We ran GGA-PBEsol on the band of the Si-O stretch of OH bonded to Si (mixed with the motion of the slab's own bonds; one mode per cell) at the reacting site after the step O-HfCl3* + N2H4 → O-HfCl2(NHNH2)* + HCl (earlier: HfCl4 binds at O-H and loses Cl as HCl) on (101)-oriented alpha-cristobalite SiO2 with 4.9 Q3 Si-OH surface sites per nm² (1.6 nm² cell) (remark: such values missed their lab check in r2SCAN+rVV10; the product may have lower forms) and found that its harmonic frequency is 944 1/cm. We ran r2SCAN+rVV10 on the band of the symmetric Si-H stretch of SiH2 bonded to C and Si (one mode per cell) at the reacting site before the step SiH2CH3* → SiH* + CH4(g) (at two bonded surface atoms (Si-SiH2CH3 and Si-H)) on otherwise hydrogen-terminated Si(110) surface (1.3 nm² cell) and found that its harmonic frequency is 2199 1/cm, its Morse estimate of the anharmonic vibrational wave number is 2121 1/cm and its vibrational wavenumber in the harmonic approximation with hydrogen exchanged for deuterium is 1573 1/cm. When interstitial Si in β-Si3N4 (P63/m) (charge +3, Cs symmetry, local vibrational mode: the highest of 2 found about its light atoms, mostly of atoms other than the defect's Si, in a phonon gap) is calculated with HSE06 at r2SCAN's lattice (remark: its lab check passed, but had no case like this; further local modes may be missing; may lie within the host's longitudinal optical band), the harmonic vibrational frequency is 784 1/cm. When the band of the P-P stretch of PH2 bonded to P (mixed with the motion of the slab's own bonds; one mode per cell) at the reacting site after the step PH3(g) + H* → PH2* + H2(g) (at a surface P atom; with one H on each dimer) on H-covered In0.5Ga0.5P(001)-2×2 (1.3 nm² cell) is calculated with GGA-PBEsol (remark: the product may have lower forms), the harmonic frequency is 459 1/cm.